| crystal | space group | system | method | result |
|---|---|---|---|---|
| Lu3Cu3Sb4 | I-43d | temperature: 600, bands: hse06, carriers: holes, doping: 19 | r²SCAN's bands fitted to HSE06's (with spin-orbit coupling) | input bandgap (HSE06+SOC) 0.60 eV |
| YCu4Zn | P-6m2, no. 187 | - | DFT-r2SCAN | magnetization M 0.00 μB per atom |